First-principles data

formula; symmetry; case; functional; remark; result; experimental value
a-InGaZnO₄ model prepared by cooling at 3 K/ps; -; random atom, pristine; LAK ΔSCF on r²SCAN geometries; "not checked against measurements; a learned potential made the glass"; "core-level O 1s binding-energy shift (relative to its element's mean in the defect-free film, mean over the 7 sites where it's bonded to 1 In and 2 Ga) 0.19 eV; core-level O 1s binding-energy shift (relative to its element's mean in the defect-free film, mean over the 8 sites where it's bonded to 1 In, 1 Ga and 1 Zn) -0.15 eV; core-level O 1s binding-energy shift (relative to its element's mean in the defect-free film, mean over the 3 sites where it's bonded to 1 In and 3 Zn) -0.11 eV; core-level Zn 2p binding-energy shift (relative to its element's mean in the defect-free film, mean over 16 sites) 0.02 eV; core-level Zn 2p binding-energy shift (relative to its element's mean in the defect-free film, lowest of 16 sites) -0.61 eV"; -
hafnon (HfSiO₄); -; Si_Hf–v_Hf complex, charge -1, spin 1/2, about C1 symmetry, nucleus: Si with 4 O at 1.61 to 1.70 Å, 1.7 Å from the atom with the most spin; PBEsol on HSE06 geometries; -; net spin on the atom (in its Voronoi cell) -0.005 electrons; -
amorphous Si₂N₂O with surface densities of 1.7 NH₂, 3.4 OH and 3.4 NH per nm²; -; "surface N atom (bonded to 2 H, and to O of the adsorbate; donating an H bond to O; 0.7 Å above the adsorbate-free surface's top heavy atom) beside reacted O3 (split into O2 (on Si) and H2NO (with NH2 from the slab, with no bond to the surface)), surface coverage 0.85 nm⁻²"; r²SCAN on r²SCAN+rVV10 geometries; "one small patch, and a learned potential made the glass; the surface is metastable, as it has a lower form; other products may be lower"; Bader charge of N (ground state) -0.33 e; -
D1a WNi₄; -; -; r2SCAN meta-GGA; -; "lattice constant a 5.6816 Å; lattice constant c 3.5169 Å"; a = 5.73, c = 3.55 Å (body-centred tetragonal)
Ge(111), with one H on each top Ge atom; -; etch step (*Ge)GeBr3 → *GeBr + GeBr2(g) (GeBr2 leaving), 1.25 nm² cell; r²SCAN+rVV10; its k-points omit Γ, so the gap may be too wide; "highest occupied level of the slab (before the step, relative to vacuum) -5.28 eV; lowest unoccupied level of the slab (before the step, relative to vacuum) -3.79 eV; highest occupied level of the slab (after the step, with any gaseous product gone, relative to vacuum) -4.98 eV"; -
gaseous WS3; -; name: tungsten trisulfide; G0W0@ωB97X-D3(BJ)//ωB97X-D3(BJ); not checked against measurements; "binding energy of occupied level 7 (counted from the highest, with levels of like energy grouped) 20.8 eV; binding energy of occupied level 8 (counted from the highest, with levels of like energy grouped) 21.2 eV"; -
alpha-Ga₂O₃; R3̄c; Zn_Ga center, q = +1, S = 2/2, n_def = 1×10²⁰ cm⁻³, without phonon–carrier scattering, orientational average; HSE06 (partly with r²SCAN force constants) + T-matrix and Boltzmann transport; "the same calculation in r2SCAN missed its lab check on dopants that give free carriers; the defect's scattering is probably a little low; leaves out scattering by the defect's spin or reorientation; the change in the bonds probably reaches beyond the atoms calculated"; "reduction of the lattice thermal conductivity at 300 K 15 %; added thermal resistivity at 300 K 12 m K/kW"; -
MFM capacitor of tetragonal (P4mm) PbZr₀.₅Ti₀.₅O₃ (001) with its TiC(001) top and bottom electrodes shorted; -; 16 cation planes thick, ending in (Zr,Ti)O2 below and PbO above, ordered alloy, rock-salt TiC strained to fit the film, abrupt single-domain model, polarized away from the top interface, at the interface that the polarization points toward; r²SCAN+rVV10; "not checked against measurements; the electrode is strained by up to 7.7%"; "areal density of contacts from the film's O to the electrode's Ti 12.6 per nm²; shortest length of contacts from the film's O to the electrode's Ti 2.47 Å; mean length of contacts from the film's O to the electrode's Ti 2.49 Å; areal density of contacts from the film's Ti to the electrode's Ti 12.6 per nm²; shortest length of contacts from the film's Ti to the electrode's Ti 3.02 Å; mean length of contacts from the film's Ti to the electrode's Ti 3.02 Å"; -
amorphous In-Ga oxide (In:Ga = 2:1); -; O atom (bonded to 3 In and 1 Ga at 2.07 to 2.20 Å), defect-free, quenched sample 4; r²SCAN with semicore states; "such values missed their lab check; a learned potential made the glass"; quadrupole coupling C_Q of ¹⁷O -1.72 MHz; -
pristine AlN (101̄0) facet; -; F atom (bonded to C, and to Al of the surface) of intact adsorbed octafluorocyclobutane, surface coverage 1.08 nm⁻²; r²SCAN on r²SCAN+rVV10 geometries; less sure, as electrons probably drifted into a level that the hole pulls down; "Bader charge of F (with the core hole, counting its charge) -0.02 e; adsorbate's gain of Bader electrons with the core hole (which overstates the charge transfer) 0.14"; -
Ba,W-codoped polar orthorhombic Hf₀.₅Zr₀.₅O₂ (Pca2₁) with 3.12% Ba and 3.12% W on the cation sites; -; no applied stress, one SQS realization with cell contents Hf₁₅Zr₁₅BaWO₆₄; DFT-LDA; -; "mean static permittivity (at fixed strain) 24.6; static permittivity along the long axis a (at fixed strain) 21.7; static permittivity along b (at fixed strain) 27.3; static permittivity along the polar axis c (at fixed strain) 24.9"; -
3C-GaP; -; Ptᵢ center, each chemical potential set to the energy per atom of the pure element; HSE06 hybrid DFT; "a lower state may be missing; a hybrid suits this metal reservoir poorly; not checked against measurements"; "formation energy with Fermi level in mid gap 1.79 eV; most stable charge with Fermi level in mid gap 0.00 e; formation energy with Fermi level at valence band top (charge +2) 1.38 eV; formation energy with Fermi level at valence band top (charge +1) 1.42 eV; formation energy with Fermi level at valence band top (charge 0) 1.79 eV"; -
HNMe2 adsorbed on bare anatase TiO2(001); -; undissociated, 0.78 molecules/nm²; r²SCAN+rVV10; "the real surface's reconstruction is left out; the surface is metastable, as it has a lower form; a bond of the surface opens"; "net Bader charge on the adsorbate 0.14 e; vacuum level shift on adsorption -0.22 eV"; -
zinc blende BN; -; N_B center, net spin moment: 1 μB for charge +1, 0 μB for charge 0; DD-r²SCAN + one-dimensional multiphonon theory with HSE06 coupling; "from an extrapolated curve; other routes probably dominate; depends on where the coupling is taken; such values missed their lab check badly, and real capture can be far faster"; direct multiphonon capture cross-section at 300 K (electron capture at charge +1) 7.7e-23 cm²; -
Zr(C₂H₅)Cl₃* → ZrCl₃* + C₂H₅* on D0₂₃ ZrAl₃(110) (Al-terminated); -; -; rev-vdW-DF2; -; "Zr-C distance in the transition state (breaking bond) 4.01 Å; magnitude of the transition state's imaginary frequency (rigid slab) 65 cm-1; net Bader charge on the adsorbate in the transition state -1.43 e; zero-point correction to the forward barrier -0.05 eV"; -
tantalum silicide TaSi₂; P6₂22; Sc_Ta center; r2SCAN meta-GGA; -; "Bader charge of Sc 1.37 e; magnetic moment of Sc 0 μB; relaxation volume 4.1 Å³; shortest Sc-Si distance 2.62 Å; shortest Sc-Ta distance 3.24 Å"; -
the reaction RuH2(PF3)4* → RuH2(PF3)3* + PF3* on Al-terminated RuAl(100) precovered with 13.6 H per nm²; -; 1.61 nm² cell; RPBE//rev-vdW-DF2; "an adsorbed state may be short-lived; it may split as it lands; only an estimate, as no saddle converged"; activation barrier from the adsorbed reactant 1.09 eV; -
short-circuited Nb(110)/Pca2_1-HfO₂(001)/Nb(110) heterostructure; -; ferroelectric thickness 8 cation layers, mismatch strain applied to the bcc Nb metal, abrupt junctions, one domain, P referred to centrosymmetric cubic fluorite; RPBE on r²SCAN+rVV10 geometries; not checked against measurements; out-of-plane electric field in the film (negative if it opposes the polarization) 2.7 MV/cm; -
gaseous TiCpF3; -; name: (cyclopentadienyl)trifluorotitanium; G0W0@ωB97X-D3(BJ)//ωB97X-D3(BJ); not checked against measurements; "binding energy of occupied level 1 (counted from the highest, with levels of like energy grouped) 10.0 eV; binding energy of occupied level 2 (counted from the highest, with levels of like energy grouped) 13.9 eV; binding energy of occupied level 3 (counted from the highest, with levels of like energy grouped) 14.2 eV; binding energy of occupied level 4 (counted from the highest, with levels of like energy grouped) 14.2 eV; binding energy of occupied level 5 (counted from the highest, with levels of like energy grouped) 14.2 eV; binding energy of occupied level 6 (counted from the highest, with levels of like energy grouped) 14.7 eV"; -
α-Sb₂Te₃; -; Ag_Sb center; r²SCAN+rVV10; -; Bader charge of the Ag atom (defect charge -2) 0.17 e; -
amorphous HfO2 with 6.7 OH per nm²; -; "reaction O-H* + O-HfCl3* → (O)2HfCl2* + HCl (later ligand exchange; following O-H* + HfCl4 → O-HfCl3* + HCl; the grafted Hf is bonded to one O and one OH of the surface), 1.19 nm² cell"; r²SCAN+rVV10; "not checked against measurements; may be largely strain; one patch of a glass that a learned potential made"; "reaction energy (to the separated products) 1.18 eV; reaction energy (to the adsorbed products, before desorption) 0.73 eV; desorption energy of the gaseous product 0.46 eV"; -
amorphous In-Ga-Zn oxide (In:Ga:Zn = 10:1:1); -; defect-free, quenched sample 5; LAK ΔSCF on r²SCAN geometries; "such values missed their lab check; a learned potential made the glass"; "change in the mean binding-energy difference O 1s less In 3d (relative to crystalline In2O3) -0.12 eV; change in the mean binding-energy difference O 1s less Ga 2p (relative to crystalline β-Ga2O3) -0.50 eV; change in the mean binding-energy difference O 1s less Zn 2p (relative to crystalline ZnO) -0.45 eV"; -
polar Pca2₁ phase of HfO₂ with 6.25 cat.% Ti; -; -2% biaxial strain relative to the polar phase's (111) plane, lowest-energy orientation for this phase, one Hf₃₀Ti₂O₆₄ SQS cell; r2SCAN meta-GGA; not checked against measurements; energy relative to the polar Pca21 film -0.4 meV per formula unit; -
ordered Hf₀.₅Zr₀.₅O₂; Pc; C_O–Sc_Hf complex, polar orthorhombic phase, Hf and Zr in alternate (001) planes, charge -1, on the O site with 2 Hf at 2.04 to 2.13 Å and 1 Zr at 2.17 Å, atom: C with 1 O at 1.53 Å, 2 Zr at 2.17 to 2.55 Å, 1 Hf at 2.19 Å and 1 Sc at 2.20 Å, part of the defect; PBEsol ΔSCF on r²SCAN geometries; such values missed their lab check; core-level C 1s binding-energy shift (relative to C on O's site at charge -2) 2.31 eV; -